DFT results

With hybrid DFT (HSE06), we obtain for the (11$\bar{2}$0) surface of In$_3$Ni$_2$ (P$\bar{3}$m1, trigonal) (4.4 Å thick film) (remark: doubtful: the k-mesh, or the interpolation on it, may be too coarse) a work function of 4.3 eV. Calculations on a P-on-N substitution in In$_2$NSr$_4$ (I4$_1$/amd, tetragonal) (sublattice concentration 1/4) with hybrid DFT (HSE06) yield a substitution energy of -0.2 eV. Calculations on an As-on-S substitution (site 3 of 5) in MgS$_5$Se$_3$Zn$_7$ (Cm, monoclinic) (sublattice concentration 1/10) with DFT (LDA) (remark: doubtful: it includes the strain energy of another functional's geometry) yield a substitution energy of 2.5 eV. With DFT-PBEsol, we obtain for Sc substituting for La in La2BiO2 (I4/mmm) (1 in 10) a density of states within about 0.4 eV of the Fermi level of 0.171 states/eV per atom. With DFT (r2SCAN), we obtain for the (10$\bar{1}$0) surface of CoNi$_2$Ru (R$\bar{3}$m, rhombohedral) (4.4 Å thick film) a magnetic moment of 1.1 μB per atom. Calculations on an Au-on-Cu substitution in CuP$_2$Zr (P4/nmm, tetragonal) (sublattice concentration 1/8) with SevenNet-l3i5 (machine-learned potential) yield a substitution energy of 0.9 eV. Calculations on a Ga-on-Pt substitution in A15 PtV$_3$ (sublattice concentration 1/8) with DFT-PBEsol yield a substitution energy of 0.6 eV. With PET-MAD-S 1.6 (machine-learned potential), we obtain for LaRh$_2$Zn$_5$ (Immm, orthorhombic) (remark: without LO-TO splitting) a highest zone-center phonon of 250 cm⁻¹. With hybrid DFT (HSE06), we obtain for a neutral Tl antisite on the Cr site in BaCr$_2$O$_8$Tl$_2$ (R$\bar{3}$m, rhombohedral) (26-atom supercell, elemental reference states) (remark: doubtful: it includes the strain energy of another functional's geometry) a formation energy of 10.6 eV. With r2SCAN+D3(BJ), we obtain for S$_3$SeTaW (Cm, monoclinic) a density of states within about 0.4 eV of the Fermi level of 0.447 states/eV per atom. Calculations on AlMg$_3$Sr$_4$ (P4/mmm, tetragonal) with HSE12 yield a density of states within about 0.4 eV of the Fermi level of 0.606 states/eV per atom. Calculations on Ag1 Ba1 Bi1 S3 (P2_1/m, monoclinic) with r2SCAN+D3(BJ)-ATM (remark: doubtful) yield a hole mass (harmonic mean over directions) of 1.541 m_e. Calculations on Cd4ZnS5 (R3m) with DFT (r2SCAN) yield a volume of 24 Å³ per atom. With hybrid DFT (HSE06), we obtain for the (010) surface of O$_6$SnTa$_2$ (C2/m, monoclinic) (7.7 Å thick film) a surface energy of 0.5 J/m². Calculations on Al$_3$As$_2$InN$_2$ (P3m1, trigonal) with DFT (LDA) (remark: doubtful: it includes the strain energy of another functional's geometry) yield a formation energy of -0.4 eV per atom. With BLYP+U, we obtain for M-type GdO$_4$Ta a largest spin moment on one atom of 6.839 μB. With HSE12s, we obtain for the (001) surface of Al$_2$Au$_5$Zn$_2$ (C2/m, monoclinic) (10.4 Å thick film) a work function of 4.5 eV. Calculations on a slab cut parallel to the (010) plane of Ca$_3$CuPd (~8 Å thick, indexed on the ordered crystal's axes) with hybrid DFT (HSE06) yield a calculated band gap of 0.0 eV. With DFT (r2SCAN), we obtain for the (11$\bar{2}$0) surface of MoTa$_3$W$_2$ (P3m1, trigonal) (9.1 Å thick film) a mean distance to the nearest neighbour of 2.712 Å, a distance between the film's outermost nuclei of 6.961 Å and a shortest distance between two atoms of 2.667 Å. Calculations on a neutral Mg antisite on the Sc site (site 1 of 2) in GeMgO$_6$Sc$_2$ (R3, rhombohedral) (40-atom supercell, elemental reference states) with AM05 (remark: doubtful: it includes the strain energy of another functional's geometry) yield a formation energy of 4.6 eV. Calculations on the (010) surface of Hg$_2$STe$_3$Zn$_2$ (Cm, monoclinic) (8.7 Å thick film) with DFT (r2SCAN) yield a surface energy of 0.2 J/m². Calculations on the (100) surface of Cd$_3$Mg$_2$Se$_2$Te$_3$ (I$\bar{4}$m2, tetragonal) (4.5 Å thick film) with hybrid DFT (HSE06) yield a calculated band gap of 2.7 eV. With hybrid DFT (HSE06), we obtain for a slab cut parallel to the (11$\bar{2}$0) plane of BiFrZn (thickness ~9 Å, Sb replacing the outermost Bi atoms) an electron affinity of 2.4 eV. With DFT-PBEsol, we obtain for ZnCuMo2O8 (P-1) (remark: doubtful) a largest spin moment on one atom of 0.544 μB.